We ran r2SCAN+rVV10 on a surface O atom (bonded to Hf, and to Hf of the adsorbate; 0.1 Å above the adsorbate-free surface's top heavy atom) beside the adsorbed product of the step O-H* + O-HfCl3* → (O)2HfCl2* + HCl (earlier: HfCl4 binds at O-H and loses Cl as HCl) on hydroxyl-covered monoclinic HfO2(-111) with OH densities of 2.3 nm⁻² (terminal) and 2.3 nm⁻² (bridging) (adsorbed at a surface density of 0.76 × 10¹⁴ per cm²) (remark: the product may have lower forms) and found that its bond length O-Hf is 2.05 Å and its bond length O-Hf (to the adsorbate) is 1.87 Å.